compound & symmetry & system & theory & cell spin magnetic moment [μ_B] & largest on-site spin moment [μ_B] \\
\hline
Na3SbO3 & I-43m & P substituting for O, 1 in 12 & PBE & 1 & 0.202 \\
Ge2SiN4 & Cc & neutral N interstitial, 28-atom cell & mBJ & 1 & 0.428 \\
calcium zinc fluoride (CaZnF$_4$) & C2/c & neutral copper interstitial, 24-atom cell & r²SCAN & 1 & 0.212 \\
brownmillerite Sr$_2$In$_2$O$_5$ & Ima2 & phosphorus on the oxygen site (site 3 of 3), 5% P & PBEsol & 1 & 0.321 \\